First-principles data

| compound | symmetry | system | method | result | experimental value |
|---|---|---|---|---|---|
| Cd2SSe | P-4m2 | uniaxial ε_[001] = +2%, ε⊥ = 0 | WC | mh* (harmonic average over directions) 0.182 m0 | - |
| CdTe | - | (001) biaxial strain, ε∥ = +2.4%, ε⊥ = 0 | PBEsol | mh* (harmonic average over directions) 0.114 m0; strain energy per atom 9.670 meV/atom; average in-plane normal stress (+ tensile, − compressive) 1.897 GPa | unstrained CdTe (zincblende, F-43m): hole mass = 0.66 m_e |
| NaNCO | R3m | +0.75% biaxial strain in the (0001) plane | mBJ | mh* (harmonic average over directions) 3.140 m0 | - |
| Ga3P2Sb | I-4m2 | - | PBEsol | mh* (harmonic average over directions) 0.121 m0 | - |